Calculated properties

| Crystal | Space group | Theory | K0 [GPa] | expt. |
|---|---|---|---|---|
| chalcopyrite CuInSe2 | I-42d | AM05 | 60 | bulk modulus = 48 GPa (chalcopyrite) |